DFT results

With ωB97M-V//r2SCAN+rVV10, we obtain for the reaction BCl3 → BCl2* + Cl* on H-passivated Si(100)-2×1 with each dimer atom bonded to one H (1.18 nm² supercell) (remark: r2SCAN+rVV10 missed its lab check on barriers) an activation barrier from the adsorbed state of 2.01 eV and a ΔE‡ relative to the separated reactants of 1.68 eV.

Calculations on AlHBr2(ads) → AlBr2(ads) + H(ads) on the Mo(110) surface with RPBE//rev-vdW-DF2 yield an activation barrier relative to the adsorbed reactant of 0.08 eV and a TS energy vs. gas-phase reactant of -1.88 eV.

With r2SCAN molecular dynamics, we obtain for the recoil ejection of H from the surface of amorphous SiO2 with 4.1 Si-CH3 per nm² (outermost H coordinated to 1 C of the surface, one run after a 5.086 eV kick straight out along the normal, lateral cell area 1.45 nm², 0 K) (remark: a learned potential made the glass) a restoring force on H at 1.83 fs of 4.35 eV/Å, a restoring force on H at 4.27 fs of 3.69 eV/Å, a restoring force on H at 8.17 fs of 1.23 eV/Å, a restoring force on H at 16.93 fs of 0.17 eV/Å and a restoring force on H at 31.77 fs of 0.00 eV/Å.

With B3LYP-D4/C-PCM, we obtain for the third transition state in the aqueous cleavage of the B-O bond of B(OH)2-OSi(OH)3 (a cluster model of borosilicate glass) by water (helped by H2PO4⁻) (3 further explicit waters, etchant at 1 mol/L, associative path; at this point: B-O breaks and H transfer) a length of the B–O bond to the leaving group of 1.606 Å and an abs(ν_imag) of 788 cm⁻¹.

With hybrid DFT (HSE06), we obtain for the N_O–H_i pair in zircon-type HfO4Si (charge -1, spin 1/2, about C1 symmetry, nucleus: N with 1 H at 1.03 Å, 1 Si at 1.70 Å and 2 Hf at 2.18 to 2.28 Å, part of the defect, 3.86 Å from the atom with the most spin) (remark: this charge is never the stable one) a ¹⁴N Fermi contact hyperfine constant of -0.17 MHz, a ¹⁴N anisotropic hyperfine constant b (A∥ = a + 2b) of 0.08 MHz, a ¹⁴N nuclear quadrupole coupling constant of 2.22 MHz, a η_Q of 0.52 and a N↑ − N↓ in the atom's Voronoi cell of 0.001 electrons.

With LAK on r2SCAN geometries, we obtain for an O vacancy (charge +1; the missing O was bonded to 2 Ga and 2 Zn; nearest metals Ga at 1.7 Å, Zn at 2.1 Å, Zn at 2.3 Å, Ga at 2.6 Å and Zn at 3.5 Å) in low-density a-InGaZnO4 (ρ = 5.24 g/cm³) (remark: not checked against measurements; a learned potential made the glass; the structure isn't a minimum in HSE06; this form is never the stable one in HSE06) a standard deviation of the full EPR spectrum due to In, Ga and H hyperfine splittings of 77.4 mT, a square root of the second central moment of the full EPR spectrum due to In, Ga and H hyperfine interactions without the nucleus contributing most of 18.8 mT and an unpaired-spin participation ratio relative to the cell size (about 170 atoms) of 0.039.

Calculations on CaPd2Si2 [I4/mmm] (r²SCAN geometry) with hybrid DFT (HSE06) yield a (ρ₀λ)_a, constant mean free path of 11.1 ×10⁻¹⁶ Ω m², a ρλ along the c axis at constant λ of 11.4 ×10⁻¹⁶ Ω m² and a ρ×λ figure of merit (constant mean free path, from the isotropic average of the conductivity tensor) of 11.2 ×10⁻¹⁶ Ω m².

Calculations on a supported W_5 cluster on bare m-HfO2(-111) (unreacted with the surface) with rev-vdW-DF2 (remark: the same calculation in r2SCAN+rVV10 missed its lab check; rests on an intact structure that is metastable against reacting with the surface) yield an energy of the heaped or upright form less the flat-lying form of -1.29 eV.

Calculations on the reaction Zr(hfac)* + 3 F* → Zr vacancy + ZrF3(hfac)(g) at a top Zr atom (originally bonded to 6 F) on amorphous ZrF4 (1.39 nm² surface cell) with r2SCAN+rVV10 (remark: not checked against measurements; one site of one small amorphous model) yield an energy required for desorption of the etch product of 3.18 eV.

With a collision-limit estimate on ωB97M(2)//PBE0-D3(BJ), we obtain for the gas-phase reaction Bi(NEt2)3 → Bi(NEt2)2 + NEt2 (remark: not checked against measurements) a common logarithm of an upper bound on the high-pressure-limit rate constant in s⁻¹ at 200 °C of -0.5, a common logarithm of an upper bound on the high-pressure-limit rate constant in s⁻¹ at 300 °C of 3.2 and a common logarithm of an upper bound on the high-pressure-limit rate constant in s⁻¹ at 400 °C of 5.8.

With PBEsol ΔSCF on r2SCAN+rVV10 geometries, we obtain for a surface Ru atom (bonded to H, O and 9 Ru; 1.1 Å below the adsorbate-free surface's top heavy atom; one of 2 alike) beside the adsorbed product of the step Ru(dmbd)(CO)3 → C9H9O3Ru* + H* (Ru(dmbd)(CO)3 dissociates at a C-H bond of one of the diene's methyls; dmbd = 2,3-dimethylbutadiene) on Ru(0001), with a quarter layer of O in hcp hollows (2×2) (coverage 0.99 per nm²) (remark: its lab check passed, but had no case like this; the product may have lower forms) a Ru 3d5/2 core-level binding energy relative to E_F (calibrated against one experimental peak) of 280.04 eV and a Ru 3d5/2 relative binding energy (substrate line set to zero) of 0.04 eV.

With ωB97M-V//r2SCAN+rVV10, we obtain for the reaction Ge-H* + AlMe2(OiPr) → Ge-AlMe(OiPr)* + CH4 (ligand exchange on a hydrogen-ended surface) on H-passivated Ge(100)-(2×1), each dimer atom bonded to one H (1.28 nm² surface cell) (remark: not checked against measurements) an activation energy from the adsorbed state of 1.32 eV, a ΔE_TS with reactants at infinite separation as reference of 0.64 eV, a reverse barrier from the adsorbed products of 1.89 eV and an overall energy barrier including desorption (largest rise from any state to a later one) of 1.32 eV.